{"compound": "4H-SiC", "space_group": "P63mc", "system": "Ir on Si's site, 4H polytype, charge -2, spin 3/2, on the hexagonal site of Si, about C3v symmetry, nucleus: C with 4 Si at 1.88 to 1.90 Å, 4.77 Å from the atom with the most spin, mean of 3 alike", "method": "PBEsol on HSE06 geometries", "A_iso(¹³C) [MHz]": 6.91, "¹³C anisotropic hyperfine parameter b (A∥ = a + 2b) [MHz]": 0.79, "Voronoi spin population of the atom [electrons]": 0.024}
{"compound": "cubic C", "space_group": "Fd3̄m", "system": "substitutional In, charge +1, spin 1, about C3v symmetry, nucleus: C with 3 C at 1.50 Å and 1 In at 1.88 Å, 3.14 Å from the atom with the most spin", "method": "r²SCAN on HSE06 geometries", "remark": "in a test radical the isotropic part was over 25% off the all-electron value", "A_iso(¹³C) [MHz]": -3.64, "¹³C anisotropic hyperfine parameter b (A∥ = a + 2b) [MHz]": -0.98}